Calculated properties

[r²SCAN and HSE06] RbGdO2 (R-3m): high-frequency dielectric constant = 3.41, ionic dielectric constant ε_ion = 12.8, refractive index = 1.85, birefringence magnitude = 0.112, reflectivity below the band gap = 0.088, electronic polarisability = 7.53 Å³ per formula unit
[r2SCAN meta-GGA] cubic As1 Rh1 Se1 (P2_13, no. 198): high-frequency dielectric constant = 18.7, ionic dielectric constant ε_ion = 3.76, refractive index = 4.33, birefringence magnitude = 0.000, reflectivity below the band gap = 0.390, electronic polarisability = 10.9 Å³ per formula unit
[r2SCAN meta-GGA] BaBiNbO6 (P-31c): high-frequency dielectric constant = 4.35, ionic dielectric constant ε_ion = 14.0, refractive index = 2.09, birefringence magnitude = 0.446, reflectivity below the band gap = 0.124, electronic polarisability = 18.8 Å³ per formula unit
[r2SCAN meta-GGA] SrZn2WN4 (I-42m): high-frequency dielectric constant = 6.52, ionic dielectric constant ε_ion = 8.47, refractive index = 2.55, birefringence magnitude = 0.051, reflectivity below the band gap = 0.191, electronic polarisability = 16.8 Å³ per formula unit